We ran r2SCAN+rVV10 on the reaction C4H11O3Si* + H2O → Si(nBu)(OH)3 + OH* at a full inhibitor layer of butyltrihydroxysilane (bound by Si(nBu)(OH)3 + OH* → SiC4H11O3* + H2O; 4.2 per nm²) on a-HfO2 with a surface OH coverage of 6.7 per nm² (supercell area of 1.19 nm²) (remark: this method missed its lab check on layers' densities and losses; one patch of a glass that a learned potential made; the reference surface relaxed to a lower form) and found that its reaction energy (from the separated reactants to the adsorbed products) is -0.10 eV, its reaction energy (from the separated reactants to the separated products) is 1.32 eV and its desorption energy of the gaseous product is 1.42 eV.